Crystal	System	Theory	Theoretical E_gap [eV]
BN	sheet, +1.5% biaxial strain in its plane	HSEsol	5.81